Simulation summary

## Ti2TlC (P4/nmm)
r2SCAN results
formation energy: -0.42 eV/atom

## Be2GeSiN4 (Pmn21)
HSE06 results
scattering efficiency of the strongest Raman line above 50 cm⁻¹ in HSE06: 60.7 10⁻⁹ per cm and steradian
scattering efficiency of all the Raman lines above 50 cm⁻¹, longitudinal ones aside, in HSE06: 327.1 10⁻⁹ per cm and steradian
share of the strongest Raman line in the spectrum's area, in HSE06: 19 %
highest vibration at Γ, without the longitudinal shift, in HSE06: 964 cm⁻¹

## ScTi3B6 (Amm2)
r2SCAN results
density: 4.30 g/cm³
energy above competing phases: 63 meV/atom
cohesive energy: 6.46 eV/atom
states at Fermi level: 0.33 per eV per atom

## Sb3O5F4 (C2/c)
r²SCAN+rVV10 results
magnetic moment: 0.00 μB/atom

## Ti5Sb3 (P63/mcm)
r²SCAN, from the Fermi surface results
mean plasma frequency: 2.13 eV

## SmNiB4 (Cmmm), (221) facet, nonmagnetic calculation
r2SCAN results
work function: 3.68 eV

## C15 LuCo2, (311) facet
r2SCAN results
work function: 3.64 eV

## CaPbFeNbO6 (R3)
r²SCAN+U results
formation energy: -2.47 eV/atom

## Nd2NiPdO5 (P41)
r2SCAN results
bulk modulus: 155 GPa

## Li3LaF6 (P21/m)
r²SCAN+U results
magnetic moment: 0.00 μB/atom

## Sc3Pd (Cmcm)
r2SCAN results
volume: 21.9 Å³/atom

## TiNb2Te (P4/nmm), (001) facet
r²SCAN+rVV10 results
work function: 4.16 eV

## monoclinic Co4Al13 (C2/m), (310) facet, nonmagnetic calculation
r2SCAN results
surface energy: 1.48 J/m2

## PtHfO4 (Pnma)
r2SCAN results
magnetic moment: 0.00 μB/atom

## InSn4Sb7 (P-3m1)
r²SCAN+rVV10 results
ratio of the second-greatest to the greatest of the three principal plasma energies: 1
share of sunlight that a flat surface absorbs: 16 %
transmittance of daylight through a film 10 nm thick: 14 %
plasmonic quality −ε1/ε2 at 633 nm: 1.48
reflectance at 633 nm: 84 %
contrast of the reflectance between polarisations at 633 nm: 1 points

## HgIn2Te3Se (P212121), nonmagnetic calculation
r²SCAN+rVV10 results
calculated least direct gap: 0.91 eV

## TiTaN2 (P63/mmc)
PBEsol results
shear modulus: 184 GPa
Young's modulus: 466 GPa

## Mg2In (P-62m), spin-orbit: if heavy
phonons alone in r²SCAN, at 300 K results
phonon-limited resistivity at 300 K in r2SCAN, with any correction for spin-orbit coupling: 13.20 μΩ cm
mean free path of electrons at 300 K in r2SCAN, with any correction for spin-orbit coupling: 11.6 nm

## LaIr3B2 (P6/mmm)
HSE06 results
magnetic moment: 0.00 μB/atom

## alpha-GeTe (R3m)
strained cells' levels (r²SCAN, without spin-orbit coupling) results
holes' deformation potential: 3.7 eV

## SrSe3 (P42/ncm)
r²SCAN+rVV10 results
formation energy: -1.11 eV/atom

## LiTiAl6 (Fm-3m), spin-orbit: if heavy
linear response in r²SCAN results
electron-phonon coupling λ: 0.29

## NbV3O8 (Cm)
r²SCAN+U with the gap of HSE06, with independent particles results
film's extinction coefficient k at 248 nm: 0.49
film's refractive index n at 248 nm: 2.63

## KNaTa2O6 (R3)
r²SCAN+rVV10 results
calculated least direct gap: 2.80 eV

## hexagonal Pd2Ge (P-62m)
r2SCAN results
width of the hyperbolic range of photon energy: 0.00 eV
chroma C*: 5
lightness L*: 81
redness a*: -5
yellowness b*: 3
least plasma energy over polarisations: 4.56 eV

## Zn2SnGeP4 (I-4)
HSE06+D3 results
volume: 20.6 Å³/atom

## YMnCo4 (P63mc), (11-20) facet
r2SCAN results
work function: 3.52 eV

## Li3(O2)F (P63/mmc)
HSE06 results
calculated least direct gap: 4.90 eV

## NdCu2BS4 (P3121), temperature: 300
Boltzmann equation in r²SCAN results
mean lattice thermal conductivity in r2SCAN at 300 K: 2.4 W/(m K)
lattice thermal conductivity in its worst direction at 300 K by the Boltzmann equation in r2SCAN: 2.30 W/(m K)
ratio of the best direction's lattice thermal conductivity to the worst's at 300 K by the Boltzmann equation in r2SCAN: 1.07
mean width of the phonons, as a share of their frequency, in r2SCAN at 300 K: 3.1 %
share of the lattice thermal conductivity that is tunnelling between modes at 300 K by the Boltzmann equation in r2SCAN: 10.26 %

## TlAlGeSiO6 (I41/a), temperature: 300
Boltzmann equation in r²SCAN results
mean lattice thermal conductivity at 300 K by the Boltzmann equation in r2SCAN: 0.99 W/(m K)
lattice thermal conductivity in its worst direction at 300 K by the Boltzmann equation in r2SCAN: 0.96 W/(m K)
ratio of the best direction's lattice thermal conductivity to the worst's at 300 K by the Boltzmann equation in r2SCAN: 1.08
mean width of the phonons, as a share of their frequency, in r2SCAN at 300 K: 6.1 %
share of the lattice thermal conductivity that is tunnelling between modes in r2SCAN at 300 K: 70 %

## AlCr2Te4 (Fd-3m)
PBEsol results
phonon-limited resistivity at 300 K along the best direction: 66.93 μΩ cm

## YSbO4 (P-1)
r2SCAN results
magnetic moment: 0.00 μB/atom